When Ru₇Ti₂ (#69) is calculated with r2SCAN, the density of states within about 0.2 eV of the Fermi level is 1.209 states/eV per atom.
When TiMnInC (P63mc) is calculated with r2SCAN+rVV10, the density of states within about 0.2 eV of the Fermi level is 0.452 states/eV per atom, the spin polarisation near the Fermi level is 26.99 % and the largest spin moment on one atom is 3.128 μB.
When AgAl₅NiRh (#156) (pressurized to 2 GPa) is calculated with r2SCAN, the density of states within about 0.2 eV of the Fermi level is 0.215 states/eV per atom.
We ran PBEsol on Co5CuP (P4/mmm) and found that its density of states within about 0.2 eV of the Fermi level is 1.394 states/eV per atom, its spin polarisation near the Fermi level is -70.53 % and its largest spin moment on one atom is 1.679 μB.
We ran r2SCAN on AgAuIn₂Ni (#156) (uniaxial strain ε = -3% along [112̄0]) and found that its density of states within about 0.2 eV of the Fermi level is 0.450 states/eV per atom, its energy relative to the unstrained cell is 1.231 meV/atom and its uniaxial stress, positive in tension is -0.475 GPa.
When AsGeNb (#129) is calculated with vdW-DF3-opt1, the density of states within about 0.2 eV of the Fermi level is 0.320 states/eV per atom.
We ran r2SCAN on Ge₆MoV₂ (#21) and found that its density of states within about 0.2 eV of the Fermi level is 0.480 states/eV per atom, its shear modulus (Hill average) is 118.4 GPa, its Young's modulus (Hill average) is 283.8 GPa, its Poisson's ratio (Hill average) is 0.199, its longitudinal speed of sound in a polycrystal is 6.280 km/s and its transverse speed of sound in a polycrystal is 3.851 km/s.
When MoNbW₃ (#42) is calculated with MS-PBEl, the density of states within about 0.2 eV of the Fermi level is 0.435 states/eV per atom.
When N₅Sc₄Zr (#87) (ε_biax = -0.5% in the (100) plane) is calculated with HSE06, the density of states within about 0.2 eV of the Fermi level is 0.122 states/eV per atom, the energy relative to the unstrained cell is 0.939 meV/atom and the mean in-plane stress, positive in tension is -2.664 GPa.
We ran LDA on InMnTa₂ (#123) and found that its density of states within about 0.2 eV of the Fermi level is 0.705 states/eV per atom.
When AuGaSSe (#156) is calculated with LDA, the density of states within about 0.2 eV of the Fermi level is 0.712 states/eV per atom and the mean Fermi velocity is 3.939 10⁵ m/s.
When AlMn₅Si₄ (#123) is calculated with OFR2, the density of states within about 0.2 eV of the Fermi level is 0.492 states/eV per atom and the largest spin moment on one atom is 2.304 μB.
We ran HSE06 on Cd₄PbTe₅ (#139) (remark: doubtful) and found that its density of states within about 0.2 eV of the Fermi level is 0.185 states/eV per atom.
When Co₄CuNiPt₄ (#8) (pressurized to 4.5 GPa) is calculated with HSE06, the density of states within about 0.2 eV of the Fermi level is 0.339 states/eV per atom, the spin polarisation near the Fermi level is -21.62 % and the largest spin moment on one atom is 2.292 μB.
When InGeBi (Cm) is calculated with PBEsol+D3(BJ), the density of states within about 0.2 eV of the Fermi level is 0.458 states/eV per atom.
When IrSnTe4 (P2/m) is calculated with LDA (VWN), the density of states within about 0.2 eV of the Fermi level is 0.373 states/eV per atom.